the aqueous cleavage of the Si-Si bond of SiH-Si at a corner of a ten-atom cage cut from silicon and capped with H, as on a (111) face (a cluster model of silicon) by water (helped by H3PO4) (3 further explicit waters, etchant at 1 mol/L, associative path) was studied in B3LYP-D4/C-PCM (remark: this method missed its lab check), where its free energy difference at 25 °C between the two points that fix the ωB97M-V barrier (upper minus lower) equals 188.3 kJ mol⁻¹.

the aqueous cleavage of the In-O bond of InCl2(H2O)-OIn(OH)2(H2O) (a cluster model of In2O3) by water (3 further explicit waters, in pure water, hydrolysis) was studied in B3LYP-D4/C-PCM (remark: this method missed its lab check; the metal has fewer neighbors than in many solids, so may react far more easily than its film; the metal may hold too few waters; ωB97M-V's barriers on metals are below measured ones; forms with a further bridge, which can be much lower, were left out), where its free energy difference at 25 °C between the two points that fix the ωB97M-V barrier (upper minus lower) equals 43.5 kJ mol⁻¹.

Within B3LYP-D4/C-PCM, the HF₂⁻-induced splitting of the Y–O bond in a water-solvated yttrium silicate cluster (Y(OH)₂(H₂O)-OSi(OH)₃) (3 added explicit waters, c(etchant) = 1 mol/L, via initial addition of the new group to the metal) (remark: this method missed its lab check; the metal has fewer neighbors than in many solids, so may react far more easily than its film; the metal may hold too few waters; ωB97M-V's barriers on metals are below measured ones; forms with a further bridge, which can be much lower, were left out) is found to have a free energy difference at 25 °C between the two points that fix the ωB97M-V barrier (upper minus lower) of 34.7 kJ mol⁻¹.

Within B3LYP-D4/C-PCM, Si–O bond scission in SiF₃-OSi(OH)₃, a molecular model of SiO₂, via acidic hydrolysis with H₃O⁺ in water (no further explicit solvent waters, etchant at 1 M, associative pathway) (remark: this method missed its lab check; with so few waters the barrier may be far off) is found to have a free energy difference at 25 °C between the two points that fix the ωB97M-V barrier (upper minus lower) of 114.1 kJ mol⁻¹.

cleavage of the Si-C bond in SiF₃-CH₂NH₂ by aqueous F⁻, a cluster model for as-deposited and plasma-treated low-k dielectrics (3 added explicit waters, c(etchant) = 1 mol/L, along the associative path) was studied in B3LYP-D4/C-PCM (remark: this method missed its lab check), where its free energy difference at 25 °C between the two points that fix the ωB97M-V barrier (upper minus lower) equals 137.4 kJ mol⁻¹.

Within B3LYP-D4/C-PCM, the aqueous cleavage of the W-N bond of WO2(OH)-NHWO2OH (a cluster model of the oxidised surface of a nitride of W) by HF2⁻ (3 further explicit waters, etchant at 1 mol/L, a path on which the metal first binds the new group) (remark: this method missed its lab check; the metal has fewer neighbors than in many solids, so may react far more easily than its film; the metal may hold too few waters; ωB97M-V's barriers on metals are below measured ones; forms with a further bridge, which can be much lower, were left out) is found to have a free energy difference at 25 °C between the two points that fix the ωB97M-V barrier (upper minus lower) of 18.8 kJ mol⁻¹.

Within B3LYP-D4/C-PCM, Si–Si bond cleavage in the SiGe cluster model Si(OH)₃-Si(GeH₃)₃ by F⁻ in aqueous solution (3 added explicit waters, c(etchant) = 1 mol/L, along the associative path) (remark: this method missed its lab check) is found to have a free energy difference at 25 °C between the two points that fix the ωB97M-V barrier (upper minus lower) of 56.2 kJ mol⁻¹.

aqueous-phase Si–O bond rupture by H₂PO₄⁻ in a strained SiO₂ model (Si(OH)₂-O unit of the Si(OH)₂O(SiH₂O)₂ ring) (3 added explicit waters, c(etchant) = 1 mol/L, along the associative path) was studied in B3LYP-D4/C-PCM (remark: this method missed its lab check), where its free energy difference at 25 °C between the two points that fix the ωB97M-V barrier (upper minus lower) equals 53.0 kJ mol⁻¹.

Within B3LYP-D4/C-PCM, Si–N bond rupture upon HF attack on the silicon nitride model compound Si(NH₂)₂(OH)-NHSiH₃ in aqueous media (no further explicit solvent waters, etchant at 1 M, associative pathway) (remark: this method missed its lab check; probably overstates the barrier, as another protonated group would leave first; ωB97M-V's Si-N barriers are far below those from measured etch rates) is found to have a free energy difference at 25 °C between the two points that fix the ωB97M-V barrier (upper minus lower) of 112.3 kJ mol⁻¹.

the aqueous cleavage of the Ge-Ge bond of Ge(OGeH3)2(GeH3)-GeH3 (a cluster model of germanium under its native oxide) by water (+3 explicit H2O, pure H2O, associative) was studied in B3LYP-D4/C-PCM (remark: this method missed its lab check; ωB97M-V's barriers for Ge and SiGe are far above those from measured etch rates), where its free energy difference at 25 °C between the two points that fix the ωB97M-V barrier (upper minus lower) equals 143.1 kJ mol⁻¹.

the aqueous oxidation of the Si-Si bond of SiH2-Si on an edge of a ten-atom cage cut from silicon and capped with H, as on a (100) face (a cluster model of silicon) by H2O2 with F⁻ (3 further explicit waters, etchant at 1 mol/L, its parts already together, multistep oxidation) was studied in B3LYP-D4/C-PCM (remark: this method missed its lab check), where its free energy difference at 25 °C between the two points that fix the ωB97M-V barrier (upper minus lower) equals 101.4 kJ mol⁻¹.

the aqueous cleavage of the Si-O bond of Si(OH)2F-OSi(OH)3 (a cluster model of SiO2) by HF2⁻ (4 further explicit waters, etchant at 1 mol/L, associative path) was studied in B3LYP-D4/C-PCM (remark: this method missed its lab check; the vibrations don't confirm a saddle), where its free energy difference at 25 °C between the two points that fix the ωB97M-V barrier (upper minus lower) equals 55.5 kJ mol⁻¹.

Within B3LYP-D4/C-PCM, B-O bond breaking in the BSG model anion [BF₃-OSiH₃]⁻ by water in aqueous solution (adduct-free direct route in pure H₂O, 3 explicit waters in addition to the reactants) (remark: this method missed its lab check) is found to have a free energy difference at 25 °C between the two points that fix the ωB97M-V barrier (upper minus lower) of 163.7 kJ mol⁻¹.

the aqueous oxidation of the Si-Si bond of SiF3-SiH2F (a cluster model of silicon) by H2O2 (3 further explicit waters, etchant at 1 mol/L, multistep oxidation) was studied in B3LYP-D4/C-PCM (remark: this method missed its lab check), where its free energy difference at 25 °C between the two points that fix the ωB97M-V barrier (upper minus lower) equals 25.6 kJ mol⁻¹.

the GeH(SiH₃)₂-H cluster modelling SiGe, with its Ge-H bond oxidized by H₂O₂ + HF in aqueous solution (+3 explicit H2O, [preassociated etchant] = 1 M, one-step oxidation) was studied in B3LYP-D4/C-PCM (remark: this method missed its lab check; B3LYP-D4 and ωB97M-V disagree, so the saddle may be misplaced; ωB97M-V's barriers for Ge and SiGe are far above those from measured etch rates), where its free energy difference at 25 °C between the two points that fix the ωB97M-V barrier (upper minus lower) equals 106.6 kJ mol⁻¹.

Within B3LYP-D4/C-PCM, the aqueous Sn(OH)₂F-OSn(OH)₃ + HCl reaction (Sn–O cleavage, SnO₂ cluster model) (3 additional explicit water molecules, 1 M preassociated etchant, incoming ligand binds to the metal first) (remark: this method missed its lab check; the metal has fewer neighbors than in many solids, so may react far more easily than its film; the metal may hold too few waters; ωB97M-V's barriers on metals are below measured ones; forms with a further bridge, which can be much lower, were left out) is found to have a free energy difference at 25 °C between the two points that fix the ωB97M-V barrier (upper minus lower) of 49.4 kJ mol⁻¹.

Within B3LYP-D4/C-PCM, the aqueous GaF₂(H₂O)-OGa(OH)₂(H₂O) + HCl reaction (Ga–O cleavage, Ga₂O₃ cluster model) (3 additional explicit water molecules, 1 M preassociated etchant, incoming ligand binds to the metal first) (remark: this method missed its lab check; the metal has fewer neighbors than in many solids, so may react far more easily than its film; the metal may hold too few waters; ωB97M-V's barriers on metals are below measured ones; forms with a further bridge, which can be much lower, were left out) is found to have a free energy difference at 25 °C between the two points that fix the ωB97M-V barrier (upper minus lower) of 22.0 kJ mol⁻¹.

the OH⁻-induced splitting of the Ti–O bond in a water-solvated titanium silicate cluster (Ti(OSiH₃)₂(OH)-OSiH₃) (3 extra explicit H2O, [etchant] = 1 M, hydrolysis pathway) was studied in B3LYP-D4/C-PCM (remark: this method missed its lab check; the metal has fewer neighbors than in many solids, so may react far more easily than its film; the metal may hold too few waters; ωB97M-V's barriers on metals are below measured ones; forms with a further bridge, which can be much lower, were left out), where its free energy difference at 25 °C between the two points that fix the ωB97M-V barrier (upper minus lower) equals 32.6 kJ mol⁻¹.

the SiF₂-Si bond along an edge of a ten-atom silicon cage with H caps, as on Si(100), under aqueous H₂O₂/HF oxidation (extra explicit H2O: 3, etchant: 1 M and preassociated, oxidation: multistep) was studied in B3LYP-D4/C-PCM (remark: this method missed its lab check), where its free energy difference at 25 °C between the two points that fix the ωB97M-V barrier (upper minus lower) equals 61.5 kJ mol⁻¹.

Within B3LYP-D4/C-PCM, the reaction of the F⁻ anion with Si(OSiH₃)F₂–OSiH₃ (model compound for SiO₂) that cleaves the Si–O linkage in water (6 added explicit waters, c(etchant) = 1 mol/L, along the associative path) (remark: this method missed its lab check) is found to have a free energy difference at 25 °C between the two points that fix the ωB97M-V barrier (upper minus lower) of 41.4 kJ mol⁻¹.

Si-Si bond cleavage in the anion Si(OH)₃-SiH₂BH₃⁻ by OH⁻ in aqueous solution (B-doped Si cluster model) (3 added explicit waters, c(etchant) = 1 mol/L, along the associative path) was studied in B3LYP-D4/C-PCM (remark: this method missed its lab check; continuum solvation is poor at so high a charge), where its free energy difference at 25 °C between the two points that fix the ωB97M-V barrier (upper minus lower) equals 108.0 kJ mol⁻¹.

the aqueous cleavage of the Ge-O bond of Ge(OGeH3)(OH)2-OGeH3 (a cluster model of GeO2) by HF2⁻ (3 further explicit waters, etchant at 1 mol/L, associative path) was studied in B3LYP-D4/C-PCM (remark: this method missed its lab check), where its free energy difference at 25 °C between the two points that fix the ωB97M-V barrier (upper minus lower) equals 32.0 kJ mol⁻¹.